Simulation summary

Calculations on CdHgSe2 [R3m] with r2SCAN+rVV10 yield a D_calc of 6.586 g/cm3, a mean nearest-neighbor separation of 2.576 angstrom, a cell length a of 4.401 angstrom, a c-axis length of 21.24 angstrom and an average distance from the Cd site to its 4 nearest neighbors of 2.763 angstrom. Calculations on CuRuHf2 [Fm-3m] (+1.6% uniaxial strain along [110]) with r2SCAN meta-GGA yield a D_calc of 12.77 g/cm3, a mean nearest-neighbor separation of 2.788 angstrom, a d_min(Hf–first shell) of 2.787 angstrom, a maximum first-shell Hf–neighbour separation r_max of 2.821 angstrom and an average strain perpendicular to the loading direction of -0.573 %.